{"compound": "single H2 molecule in an interstitial position in amorphous InGaZnO4 cooled from the melt at 270 K/ps", "system": "mean over sites beside voids", "method": "HISS", "remark": "a learned potential made the glass; not checked against measurements", "minimum E_a for one intersite jump of H2 (q = 0) [eV]": 0.69, "lowest activation energy E_a for single-step conversion of H2 to an M–H/OH pair at net charge 0 [eV]": 0.60}
{"compound": "AlN", "system": "missing nitrogen atom (V_{N}), net spin 0 μB at charge -1 and 1 μB at charge -2", "method": "HSE06", "remark": "the spin is unsure", "transition level ε(2-/-) measured from the VBM [eV]": 5.38, "transition level ε(2-/-) measured down from the CBM [eV]": 0.21}
{"compound": "a-In–Ga–Zn–O with cation ratio In:Ga:Zn = 5:1:6", "system": "Zn atom (bonded to 5 O; 4.00 Å from the defect) at an O vacancy (charge +2; the missing O was bonded to 1 In and 3 Zn; nearest metals Zn at 2.0 Å, In at 2.3 Å, Zn at 2.4 Å, Zn at 2.5 Å and In at 3.6 Å)", "method": "HSE06 on r2SCAN geometries", "remark": "such values missed their lab check; a learned potential made the glass", "C_Q (e²qQ/h) of ⁶⁷Zn [MHz]": 21.7}
{"compound": "t-phase HfO2 (space group P42/nmc) with 6.25 cation% Ce", "system": "clamped to the polar phase's (111) plane at +1% biaxial strain, in its own lowest orientation, one quasi-random Hf30Ce2O64 cell", "method": "PBEsol", "remark": "the same calculation in r2SCAN+rVV10 missed its lab check; the tetragonal cell is distorted, and is tetragonal only on average", "ε_r^S (static, mean)": 36.4, "static relative permittivity perpendicular to the film plane, strain held fixed, 4-fold axis inclined about 55° to the normal": 35.9, "smallest principal component of the clamped static dielectric tensor": 20.0, "middle eigenvalue of the static dielectric tensor at fixed strain": 40.6, "largest eigenvalue of the static dielectric tensor at fixed strain": 48.6}
{"compound": "the gas-phase reaction [Ca(OMe)2]2 → 2 Ca(OMe)2", "method": "a collision-limit estimate on ωB97M(2)//PBE0-D3(BJ)", "remark": "not checked against measurements", "maximum possible log10 k∞ at 200 °C, k∞ in s⁻¹": -8.7, "maximum possible log10 k∞ at 300 °C, k∞ in s⁻¹": -4.1, "maximum possible log10 k∞ at 400 °C, k∞ in s⁻¹": -0.9}
{"compound": "Ir(111) slab, initially bare, with I surface coverage of 11.8 atoms per square nanometre", "system": "reaction HI(g) → I(surface) + 1/2 H2(g), 0.76 nm² cell", "method": "r2SCAN+rVV10", "remark": "this method missed its lab check; a rebuilt layer, which a real surface needn't reach", "average reaction energy from zero to this coverage [eV]": -1.03}
{"compound": "(101) surface of α-cristobalite SiO2 with 4.9 Q³ silanols/nm²", "system": "band of the Si-O stretch of OH bonded to Hf and Si (mixed with the motion of the slab's own bonds; one mode per cell) at the reacting site after the step Hf-O-H* + HfCl4 → Hf-O-HfCl3* + HCl (earlier: HfCl4 binds at O-H and loses Cl as HCl, then H2O replaces the grafted group's Cl with OH, releasing HCl (three times)), 1.6 nm² cell", "method": "r2SCAN+rVV10", "remark": "the product may have lower forms; less sure, as it couples to atoms that were held", "assigned motion's contribution to the vibrational band [%]": 58}
{"compound": "β-Si3N4(0001) surface with 6.0 NH2/nm² and 6.0 NH/nm²", "system": "reaction N-H* + HfI4 → N-HfI3* + HI (first ligand exchange), 1.50 nm² cell", "method": "HSE06-D3(BJ)//r2SCAN+rVV10", "remark": "not checked against measurements", "E_rxn (separated products vs. separated reactants) [eV]": -0.70, "ΔE_rxn from the separated reactants to the separated products, at the most favourable site found [eV]": -1.54, "reaction energy ΔE, separated reactants → adsorbed products (before desorption) [eV]": -1.53, "ΔE_des of the gaseous product [eV]": 0.83}
{"compound": "Sn on Mo's site in free-standing monolayer 2H-MoSe2", "method": "dielectric-dependent range-separated hybrid r2SCAN", "most stable charge state for E_F at midgap [e]": 0.00, "most positive thermodynamically stable charge [e]": 1, "lowest stable charge state [e]": -2}
{"compound": "Ti on Si's site in a stack of amorphous SiO2 between TiN(001) electrodes with 1.7 more O per nm²", "system": "2.1 Å from the electrode's outer plane at interface 1, at a site bonded to 1 N + 3 O, 8.6×10¹³ per cm²", "method": "LAK", "remark": "one site in one model; not checked against measurements", "formation energy at the electrode's Fermi level (against hcp Ti and Si) [eV]": -1.68}
{"compound": "cleavage of iodine from surface-bound SiFI2, with SiFI and I both staying adsorbed, on NiSi2(111) terminated by silicon", "method": "rev-vdW-DF2", "remark": "this method missed its lab check", "E_TS − E_IS, with the adsorbed reactant as initial state [eV]": 0.61}
{"compound": "Si3N4 on polar Al0.25Ga0.75N surfaces", "system": "N atom (bonded to 1 H at 1.01 Å and 2 Si at 1.68 to 1.72 Å; 3.6 Å from the defect's centre; 3.2 Å into the amorphous Si3N4 from the interface at the metal face (0001) of Al0.25Ga0.75N) at an N vacancy (charge +1; 3.4 Å into the amorphous Si3N4 from the interface at the metal face (0001) of Al0.25Ga0.75N) in a stack", "method": "PBEsol ΔSCF on HSE06 geometries", "remark": "atoms' shifts narrowly missed their lab check; one small model of the interface", "N 1s binding energy shift with respect to the same atom without the defect [eV]": 0.27, "ΔE_B^initial(N 1s) vs. the same atom without the defect [eV]": 0.29, "N 1s chemical shift due to final-state effects, relative to the same atom in the defect-free system [eV]": -0.02}
{"compound": "reaction Ti(N(CH3)2)2(C2H5)Cl* → Ti(N(CH3)2)2Cl* + C2H5* on Al-terminated γ-TiAl(110)", "method": "rev-vdW-DF2", "remark": "this method puts whole depositions too far uphill", "reaction energy E_rxn, non-interacting separate adsorbates [eV]": -0.04}
{"compound": "O⁻ production by DEA to gas-phase OsOCl with OsCl as the neutral fragment", "method": "CCSD(T)//ωB97X-D3(BJ)", "remark": "not checked against measurements; some of this molecule's thresholds have a large triples correction", "thermochemical onset at 0 K [eV]": 4.74}
{"compound": "reaction Al(Me-amd)* → Al* + Me-amd* on Rh(111)", "system": "Me-amd: N,N'-dimethylacetamidinate", "method": "rev-vdW-DF2", "remark": "this method missed its lab check", "E_TS − E_IS, with the adsorbed reactant as initial state [eV]": 0.74}
{"compound": "YNi4Si", "space_group": "Cmmm", "system": "(110) top surface, current in that plane and perpendicular to [001], single crystal with fully diffuse surfaces, with the a axis shorter than b", "method": "r2SCAN + a Boltzmann size-effect model", "remark": "not checked against measurements; its bulk resistivity comes from a calculation that missed its lab check", "electrical resistivity at T = 295 K for a square cross-section interconnect line with 5 nm width [micro-ohm cm]": 31.1, "electrical resistivity at T = 295 K for a square cross-section interconnect line with 10 nm width [micro-ohm cm]": 22.3, "electrical resistivity at T = 295 K for a square cross-section interconnect line with 20 nm width [micro-ohm cm]": 17.9}
{"compound": "breakdown of Al(CH3)2I already adsorbed on molybdenum (111) into Al(CH3)I* and CH3*", "method": "rev-vdW-DF2", "remark": "this method missed its lab check", "E_TS − E_IS, with the adsorbed reactant as initial state [eV]": 0.49, "transition-state energy referenced to the vapor-phase reactant [eV]": -3.04}
{"compound": "the gas-phase dissociative electron attachment e⁻ + OCH2CF3 → CF3CH2⁻ + O", "system": "parent molecule: 2,2,2-trifluoroethoxyl radical", "method": "r2SCAN-D4//ωB97X-D3(BJ)", "remark": "not checked against measurements", "thermochemical onset at 0 K [eV]": 2.60}
{"compound": "an adlayer of Me-amd on Al-terminated θ-CuAl2(001)", "system": "1.83 nm² cell, Me-amd: N,N'-dimethylacetamidinate", "method": "rev-vdW-DF2", "surface work function at 2.2 adsorbates/nm² [eV]": 2.29, "average Bader charge per adsorbate at a coverage of 2.2 nm⁻² [e]": -1.00, "surface work function at 2.7 adsorbates/nm² [eV]": 2.24, "average Bader charge per adsorbate at a coverage of 2.7 nm⁻² [e]": -1.27, "surface work function at 3.3 adsorbates/nm² [eV]": 1.86, "average Bader charge per adsorbate at a coverage of 3.3 nm⁻² [e]": -1.00}
{"compound": "short-circuited VN(111)/AlN(0001)/VN(111) capacitor with a wurtzite film and V-terminated electrodes", "system": "8 cation planes thick, rock-salt VN strained to fit the film, abrupt single-domain model, planes counted from the interface that the polarization points away from", "method": "r2SCAN+rVV10", "remark": "not checked against measurements; the electrode is strained by up to 5.6%; an electrode reconstructed", "g(E_F) for cation layer 1 [per eV per cation]": 0.014, "g(E_F) for cation layer 2 [per eV per cation]": 0.0010, "g(E_F) for cation layer 3 [per eV per cation]": 0.00011, "g(E_F) for cation layer 4 [per eV per cation]": 1.3e-05, "g(E_F) for cation layer 5 [per eV per cation]": 4.6e-05, "g(E_F) for cation layer 6 [per eV per cation]": 0.00034}
{"compound": "H_i in a-In-Ga-Zn-O (In:Ga:Zn = 2:1:1)", "system": "171-atom sample no. 4", "method": "r²SCAN", "remark": "a learned potential made the glass; not checked against measurements; the RPA puts such levels lower in energy", "E_CBM − ε(+1/-1) for the lowest-energy site at each q (hydride only at q = -1) [eV]": -1.06, "E_c − E(+1/-1), lowest-energy site for each charge state [eV]": -0.87}
{"compound": "(102) twin interface in monoclinic HfO2", "method": "r²SCAN", "remark": "not checked against measurements", "γ_GB [J m⁻²]": 1.010, "grain boundary excess volume per unit area [Å]": 0.29}
{"compound": "amorphous indium-zinc oxide (1:2 In:Zn)", "system": "O atom (neighbours Zn at 1.96 Å (which has 4 O), Zn at 1.97 Å (4 O), Zn at 2.01 Å (4 O), Zn at 2.02 Å (4 O); 2.6 Å from the defect) at interstitial H (charge 0; as H on metal; nearest metals Zn at 1.7 Å, In at 2.4 Å, Zn at 2.8 Å, In at 2.9 Å and Zn at 3.1 Å)", "method": "r²SCAN", "remark": "a learned potential made the glass; the structure isn't a minimum in HSE06; this form is never the stable one in HSE06", "atomic s spin population ρ_s in the PAW sphere [electrons]": 0.003, "l = 1 projected spin population in the atom's PAW augmentation sphere [electrons]": 0.085}
{"compound": "MgSiO3 in the amorphous state", "system": "reaction Mg-O + H2O → Mg-OH + H-O of one molecule with one Mg-O bond, at one 1.91 Å bond picked for a low transition state, with the attacked Mg bonded to 5 O, and the leaving O to 1 Si and 2 Mg at angles of 88° and 170° to the bond", "method": "r2SCAN+rVV10", "remark": "not checked against measurements; a learned potential made the glass; other bonds change too; the search is unsure in glasses with a metal", "encounter complex energy relative to the infinitely separated molecule and glass [eV]": -1.45}